As3La2PPd4 [P-4m2], neutral antisite As on the Pd sublattice (site 2 of 3), 40 atoms per supercell, pure elements as reference by PBEsol → formation energy 1.7 eV
IrPtSi [F-43m], neutral Si self-interstitial, 48 atoms per supercell, pure elements as reference by PET-OMat-S (machine-learned potential) → formation energy -0.1 eV
CdCrIO6 [P312], neutral Cr self-interstitial, 27 atoms per supercell, pure elements as reference by LDA (remark: not the ground state; doubtful: it includes the strain energy of another functional's geometry) → formation energy -5.9 eV
AlGeLaO5 [C2/c], neutral Ge monovacancy, 48 atoms per supercell, pure elements as reference by HSE06 (remark: doubtful: it includes the strain energy of another functional's geometry) → formation energy 7.2 eV